LiTiRhSn (#216), at the lattice parameters of LiZrRhSn by LDA -> electron effective mass 0.92 m_e
CH6BF4N3 (R3m) by HISS -> electron effective mass 2.01 m_e
Tl$_{3}$WO$_{3}$F$_{3}$ (#146), at 8 gigapascals by HSE06 -> electron effective mass 0.59 m_e
Sc$_{3}$AlIn$_{2}$F$_{14}$ (#44) by r²SCAN -> electron effective mass 4.06 m_e
HfGeO$_{4}$ (#65) by LAK -> electron effective mass 0.37 m_e
Pb$_{2}$HfZrO$_{6}$ (#225) by rSCAN -> electron effective mass 0.29 m_e
MgCu$_{2}$TiTe$_{4}$ (#82) by LDA (remark: doubtful) -> electron effective mass 0.72 m_e
InGeTe$_{3}$ (#148) by rev-vdW-DF2 (remark: doubtful: the gap is so narrow that the bands may be inverted) -> electron effective mass 0.07 m_e
Hg$_{2}$Cd$_{3}$S$_{3}$Se$_{2}$ (#44) by r²SCAN -> electron effective mass 0.06 m_e
CF2OS (P21/c) by HSE06+D3(BJ) -> electron effective mass 3.00 m_e
Sr$_{4}$MgTe$_{5}$ (#139) by TPSS -> electron effective mass 0.36 m_e
HfSn$_{2}$S$_{6}$, free-standing 2D crystal, in-plane strain: +4.8%, biaxial by PBEsol -> electron effective mass 1.16 m_e
monoclinic Rb8SeSTe2 (P2/m) by r²SCAN+rVV10 -> electron effective mass 0.32 m_e
BaIn$_{2}$O$_{4}$ (#11), under biaxial strain of -0.8% in the (100) plane by PBEsol -> electron effective mass 0.32 m_e
ZrO$_{2}$ (#152), at the lattice parameters of TiO$_{2}$ by AM05+U (remark: doubtful) -> electron effective mass 0.64 m_e
CS$_{2}$ (#136), under biaxial strain of +0.75% in the (001) plane by r²SCAN+rVV10 (remark: doubtful) -> electron effective mass 1.13 m_e
OsCuC$_{5}$N$_{6}$O (#107) by PBEsol (remark: doubtful) -> electron effective mass 2.22 m_e
LiAgScAlS$_{4}$ (#82) by mBJ -> electron effective mass 1.28 m_e
LiH$_{3}$O$_{2}$ (#12), under biaxial strain of -1.5% in the (001) plane by r²SCAN+D4 -> electron effective mass 0.55 m_e
Ga$_{2}$Se$_{2}$Te (#109), under biaxial strain of +0.5% in the (100) plane by PBEsol (remark: doubtful) -> electron effective mass 0.35 m_e
Sr$_{3}$As$_{2}$ (#167) by PBEsol -> electron effective mass 0.16 m_e
C$_{12}$H$_{12}$N$_{2}$Te$_{2}$ (#2), at 2 gigapascals by rVV10 -> electron effective mass 0.71 m_e
BaCa$_{2}$MgSi$_{2}$O$_{8}$ (#164) by r²SCAN -> electron effective mass 0.44 m_e
BaSrZrS4 (I4mm) by TASK (remark: doubtful) -> electron effective mass 0.30 m_e
RbPtO$_{6}$I (#163) by r²SCAN -> electron effective mass 2.65 m_e
C$_{18}$H$_{10}$Cl$_{2}$ (#2), at 2 gigapascals by r²SCAN+rVV10 (remark: doubtful) -> electron effective mass 4.01 m_e
C$_{10}$F$_{22}$ (#2) by HSE06+D3(BJ) -> electron effective mass 2.58 m_e
CuAl$_{2}$S$_{3}$I (#8) by r²SCAN -> electron effective mass 0.52 m_e
Na2PtC6N6 (P-31m) by AM05 (remark: doubtful) -> electron effective mass 3.09 m_e
Bi$_{2}$Te$_{3}$ (#164), under biaxial strain of +2% in the (0001) plane by rev-vdW-DF2 -> electron effective mass 0.10 m_e [expt.: unstrained Bi2Te3 (tetradymite, R-3m): electron mass 0.58 m_e (density-of-states)]
NaBaHgBi (F-43m), +1.5% biaxial strain in the (111) plane by vdW-DF-C09 (remark: doubtful) -> electron effective mass 0.27 m_e
CBr$_{2}$Te$_{4}$ (#33) by HSE06 -> electron effective mass 0.58 m_e